Computed values

1. TiCrP in P-62m, +2.4% (0001) biaxial strain: HSE electronic DOS in a window of about ±0.2 eV centered on the Fermi energy 0.295 states/eV per atom, E_strain 20.53 meV/atom, average in-plane normal stress (+ tensile, − compressive) 10.62 GPa